DFT results

formula	method	remark	minimum activation energy over directions, referenced to bulk diffusion [eV]	minimum Q_gb plus segregation energy, relative to lattice diffusion [eV]
Si diffusion along the Σ17 (530)[001] symmetric tilt grain boundary in bcc W	GGA-PBEsol	the same calculation in r2SCAN missed its lab check; may depend on the cell's width	-2.93	-3.98